DFT results

At the LDA+SOC level, indium(I) sulfide (#194) (remark: doubtful) shows a density of states within about 0.2 eV of the Fermi energy of 0.364 states/eV per atom.

At the DFT (PBEsol) level, Zr5Se4 (#87) (+2% [110] uniaxial strain, lateral dimensions fixed) shows a density of states within about 0.2 eV of the Fermi energy of 0.651 states/eV per atom, an E_strained − E_unstrained of 3.316 meV per atom and a uniaxial tensile stress (negative in compression) of 2.435 GPa.

At the WC level, Zr2CoNiPb2 (#115) shows a density of states within about 0.2 eV of the Fermi energy of 1.026 states/eV per atom, an electron spin polarization in an energy window around EF of -38.08 % and a largest single-site spin moment (m_max) of 0.534 Bohr magnetons.

At the OFR2 level, Mn5Fe2Pt3 (#123) (in the Mn5Fe2Ni3 lattice) shows a density of states within about 0.2 eV of the Fermi energy of 0.864 states/eV per atom, an electron spin polarization in an energy window around EF of 8.94 % and a largest single-site spin moment (m_max) of 3.631 Bohr magnetons.

At the DFT-LDA level, Ti3Nb (#59) (+2.25% shear deformation between [100] and [010]) shows a density of states within about 0.2 eV of the Fermi energy of 1.357 states/eV per atom.

According to optPBE-vdW, VCu (#123) (in the VPt lattice) has a density of states within about 0.2 eV of the Fermi energy of 1.425 states/eV per atom and an avg. Fermi velocity vF of 3.067 10⁵ m/s.

According to vdW-DF-cx, A15 V3Pt (#223) (under an applied pressure of 6 GPa) has a density of states within about 0.2 eV of the Fermi energy of 1.420 states/eV per atom.

At the r2SCAN meta-GGA level, ZrMnGe (P-62m) (on the lattice of TaMnGe) shows a density of states within about 0.2 eV of the Fermi energy of 0.434 states/eV per atom, an electron spin polarization in an energy window around EF of 34.24 % and a largest single-site spin moment (m_max) of 2.822 Bohr magnetons.

At the r2SCAN+D3(BJ) level, sulfur (#139) (under an applied pressure of 2 GPa) shows a density of states within about 0.2 eV of the Fermi energy of 0.297 states/eV per atom and an avg. Fermi velocity vF of 9.576 10⁵ m/s.

According to BEEF-vdW, TiCu5 (#216) (+1.5% [110] uniaxial strain, lateral dimensions fixed) has a density of states within about 0.2 eV of the Fermi energy of 0.716 states/eV per atom, an E_strained − E_unstrained of 1.703 meV per atom and a uniaxial tensile stress (negative in compression) of 2.951 GPa.

At the HSE06 hybrid DFT level, Ca2MgAuN (P4/mmm) shows a density of states within about 0.2 eV of the Fermi energy of 0.403 states/eV per atom, a modulus of rigidity (Hill average) of 32.34 GPa, a Young's modulus E in the Hill approximation of 83.01 GPa, a C11 of 117.0 GPa, a C12 of 25.03 GPa and a C13 of 41.24 GPa.

According to DFT (PBEsol), ψ-Au3In2 has a density of states within about 0.2 eV of the Fermi energy of 0.266 states/eV per atom.

According to BEEF-vdW, Al3Ni4 (#139) has a density of states within about 0.2 eV of the Fermi energy of 0.630 states/eV per atom.

At the r2SCAN meta-GGA level, Ga4PBi3 (#215) shows a density of states within about 0.2 eV of the Fermi energy of 0.045 states/eV per atom.

At the DFT (PBEsol) level, CrFe2ZnN (P4/mmm) shows a density of states within about 0.2 eV of the Fermi energy of 0.921 states/eV per atom, an electron spin polarization in an energy window around EF of 3.32 %, a modulus of rigidity (Hill average) of 130.9 GPa, a Young's modulus E in the Hill approximation of 324.1 GPa, a C13 of 113.1 GPa and a C33 of 529.8 GPa.

According to TASK, VMo4Sn (#65) (under an applied pressure of 6 GPa) has a density of states within about 0.2 eV of the Fermi energy of 0.855 states/eV per atom.